Computed values

Compound, Symmetry, Method, Result
CmTeF, P4/nmm, HSE06, calculated band gap 1.31 eV
Cu6VWSe8, F-43m, r²SCAN, quadrupole coupling size (V) 8.12 MHz; highest NQR line (V) 1.74 MHz; field gradient Vzz (W) -2.12 ×10²¹ V/m²; field gradient's asymmetry (W) 0.00
Pb2SCl2, P-3m1, r²SCAN shifted to the HSE06 gap + SOC, refractive index at 589 nm (across c) 3.03; refractive index at 589 nm (along c) 2.79
La3MoO7, P212121, HSE06, calculated band gap 1.99 eV
Na3NpV2Se6, C2/m, r²SCAN, "band centre from the Fermi level (filled shells, Se 4p) -2.75 eV"
Ag7Te6F31, P1, r²SCAN, "electrons per atom (filled shells, F 2p) 5.6; band centre from the valence band top (filled shells, F 2p) -4.42 eV"
Mg14BiSb, P-6m2, r²SCAN, mean Bader charge (Bi) -2.65 e; mean Bader charge (Sb) -2.76 e
Ra3Bi2O6, I4/mmm, r²SCAN shifted to the HSE06 gap + SOC, calculated onset above band gap 0.28 eV; onset of direct absorption at 10 per μm 2.59 eV; direct absorption at 589 nm 4.3 per μm; efficiency of an ideal solar cell 0.5 μm thick by direct absorption 24.3 %
YBe13, Fm-3c, r²SCAN, elastic constant (C11) 306 GPa; elastic constant (C12) 17.3 GPa; elastic constant (C44) 125 GPa
LiSi2BO6, P2_1, r²SCAN shifted to the HSE06 gap, onset of direct absorption at 1 per μm 8.66 eV; calculated onset above band gap 1.05 eV; onset of direct absorption at 10 per μm 9.43 eV; direct absorption at 589 nm 0.00 per μm; efficiency of an ideal solar cell 0.5 μm thick by direct absorption 0.0 %
Mg6Pd2Sn, Immm, r²SCAN, formation energy -0.38 eV/atom
MgIr4, I4/m, r²SCAN, absorption of a small sphere in water (400 to 700 nm) 7.1 μm²/μm³; absorption of a small sphere in water (700 to 1350 nm) 2.3 μm²/μm³